Computed values

Compound, Space group, Case, Theory, Remark, Result
TaNbI6Br2, No. 5, uniaxial strain ε = +1.5% along [010], HSE06+D3, -, calculated E_g^dir 1.136 eV; elastic strain energy 1.515 meV atom⁻¹; longitudinal stress in uniaxial tension (+) or compression (−) 0.932 GPa
FeVSb2O8F2, No. 2, -, HSE06 hybrid DFT, -, largest local magnetic moment (spin contribution) 2.807 Bohr magnetons
Pb5SnS6, No. 10, -, HSE12s, -, calculated band gap 0.41 eV
HfAuAg, No. 107, -, DFT (PBEsol), -, electronic density of states near the Fermi level (within about 0.2 eV) 0.509 states/eV per atom; Fermi-surface average of v_F 2.454 10⁵ m/s
barium zirconium selenide, No. 140, -, DFT (PBEsol), -, atomic volume 27.4 A^3/atom
MoIr3, I4/mmm, -, DFT (PBEsol), -, heat of formation -0.24 eV/atom
Ti2WMoCo8, No. 156, at p = 1.5 GPa, r2SCAN meta-GGA, -, electronic density of states near the Fermi level (within about 0.4 eV) 1.079 states/eV per atom; near-E_F spin polarization -32.04 %; largest local magnetic moment (spin contribution) 1.638 Bohr magnetons
BeMg3TeS3, No. 38, -, HSE06 hybrid DFT, -, calculated E_g^dir 3.057 eV; median photon energy hν for optical transitions 7.509 eV
B5P2AsSb2, No. 5, -, HSE06 hybrid DFT, -, lattice parameter along the a axis 10.82 angstrom; unit-cell edge length b 4.849 angstrom; c 7.650 angstrom; crystal density 5.077 g/cc; mean nearest-neighbour (NN) spacing 2.029 angstrom
GaAlSe3, No. 36, uniaxial strain ε = +1% along [001], DD-RSH-CAM, -, calculated E_g^dir 2.035 eV
SrAuSn3, No. 107, -, SCAN+rVV10, doubtful: it includes the strain energy of another functional's geometry, heat of formation -0.55 eV/atom
NiAgRu6, P2/m, -, r2SCAN meta-GGA, -, elastic Debye temperature θ_D 476.1 K
NaYbO2, R-3m, -, HSE06+BSE, -, index of refraction at 589 nm (excitons included) 1.973
RuCo2Ni, No. 8, +4.5% (010) biaxial strain, DFT (PBEsol), -, atomic volume 11.9 A^3/atom
SrCu2TiS4, I222, at 3 GPa, GW (G₀W₀@r2SCAN), doubtful, calculated band gap 0.90 eV
carbonyl sulfide, No. 160, at p = 2 GPa, HSE06+D3, -, calculated band gap 5.78 eV
RhTeBr, P3m1, -, PBEsol+DMFT, -, maximum PM-phase persistent d-shell moment 0.027 Bohr magnetons; largest instantaneous d-electron local moment 1.153 Bohr magnetons
CuIn2BiSe2, No. 119, -, HSE06 hybrid DFT, -, atomic volume 29.0 A^3/atom
Co2AgCu2, No. 107, -, DFT-LDA, -, magnetic moment 0.58 Bohr magnetons per atom
RbUO3Cl, No. 11, -, r2SCAN meta-GGA, -, lowest optical-branch frequency at the BZ center (negative for an imaginary mode) 38.59 cm-1; mean electronic dielectric constant ε_∞ 3.321; long-wavelength refractive index n_∞ averaged over polarisation directions 1.822
NpSbTe, No. 129, -, DFT (PBEsol), -, near-E_F spin polarization 91.87 %; largest local magnetic moment (spin contribution) 3.605 Bohr magnetons
Hf3Pd, No. 223, -, DFT-LDA, -, atomic volume 18.7 A^3/atom
Ti6PdSn, No. 143, -, BEEF-vdW, doubtful: it includes the strain energy of another functional's geometry, heat of formation -0.30 eV/atom
V6RhGa, No. 200, -0.75% (110) biaxial strain, r2SCAN meta-GGA, -, electronic density of states near the Fermi level (within about 0.2 eV) 0.966 states/eV per atom; elastic strain energy 1.728 meV atom⁻¹; mean in-plane stress (negative in compression) -2.685 GPa
IrPO2F6, No. 65, -, DFT-LDA, -, calculated band gap 0.00 eV
SrPdBr6, R-3, -, GLLB-SC, -, calculated E_g^dir 1.908 eV
In6AlAs6P, No. 160, -, r2SCAN meta-GGA, -, crystal density 5.208 g/cc; mean nearest-neighbour (NN) spacing 2.578 angstrom; lattice parameter along the a axis 4.255 angstrom; c 72.99 angstrom; mean distance between the phosphorus site and the 4 closest atoms 2.532 angstrom
Zn3HgCd6S2Te8, No. 1, -, HSE06 hybrid DFT, -, heat of formation -0.58 eV/atom
BaPdAuGa, No. 160, -, HSE06 hybrid DFT, -, calculated band gap 0.00 eV
Ni3Sb, No. 139, -, HSE06 hybrid DFT, -, elastic Debye temperature θ_D 302.1 K
Ti4Mn3Fe, No. 139, "I4/mmm chemical order, 50% hetero-pairs", r2SCAN meta-GGA, -, atomic volume 12.9 A^3/atom
TaNbV2C3, No. 160, -, MACE-MPA-0 (machine-learned potential), -, lowest optical-branch frequency at the BZ center (negative for an imaginary mode) 73.16 cm-1